Simulation summary

r2SCAN run on orthorhombic ZnSnN2 [No. 26] finished: total magnetic moment per atom = 0.00 μ_B/atom
r2SCAN run on tetragonal CaAlPO [No. 129] (remark: the magnetic order is undecided) finished: total magnetic moment per atom = 0.03 μ_B/atom
r2SCAN run on Li2TlBO3 [C2/m] finished: total magnetic moment per atom = 0.00 μ_B/atom
r2SCAN+U run on cubic KMn2F6 [No. 225] finished: highest magnetic moment on any atom = 3.86 μ_B, μ_0M_s = 0.81 T, magnitude of the spin polarization at the Fermi level = 100 %, E(lowest non-FM order) − E(FM) = 18 meV per magnetic atom
r2SCAN+U run on tetragonal Bi2NiO6 [No. 136] finished: density = 8.38 g/cm³, energy above the lowest-energy combination of other phases = 10 meV/atom
r2SCAN run on tetragonal Mn2CoGa [No. 91] finished: formation enthalpy = -0.13 eV atom⁻¹
HSE06 run on orthorhombic LiLuOF2 [No. 63] finished: calculated band-gap energy = 6.59 eV
r2SCAN+rVV10 run on tetragonal Ca3Fe2O5Br2 [No. 139] finished: highest magnetic moment on any atom = 3.58 μ_B, μ_0M_s = 0.00 T, E(lowest non-FM order) − E(FM) = -376 meV per magnetic atom
r2SCAN+rVV10 run on NdAuBi2 [P4/nmm] finished: density = 11.78 g/cm³, energy above the lowest-energy combination of other phases = 53 meV/atom, density of states at the Fermi energy = 0.29 per eV per atom
r2SCAN+U run on triclinic FeMoO5 [No. 2] finished: density = 4.13 g/cm³, energy above the lowest-energy combination of other phases = 172 meV/atom
the learned potential PET-OMATPES, at its own relaxed structure and not DFT's run on monoclinic Cs4Ni3F12 [No. 10] finished: mean atomic volume of the MLFF-optimized structure = 17.68 Å³/atom, MLIP formation energy (MLIP-relaxed structures) = -2.531 eV atom⁻¹, energy relative to competing phases from a machine-learning potential at its own optimized geometries = 15 meV/atom
RPBE against the same structure run on tetragonal BaLaAlO4 [No. 107], compare: structure finished: ΔE (RPBE) relative to the lower-lying structure in the trial report = 104 meV/atom
r2SCAN+rVV10 run on orthorhombic Rb2SnSb2 [No. 72] finished: total magnetic moment per atom = 0.00 μ_B/atom
r2SCAN run on trigonal RbCr2MoO8 [No. 156] finished: highest magnetic moment on any atom = 2.25 μ_B, μ_0M_s = 0.00 T, E(lowest non-FM order) − E(FM) = -11 meV per magnetic atom
r2SCAN+rVV10 run on LiOsWO6 [Pbcn] finished: formation enthalpy = -1.86 eV atom⁻¹
r2SCAN run on KMn4P3 [P4/mmm] finished: cell volume per atom = 19.9 Å³/atom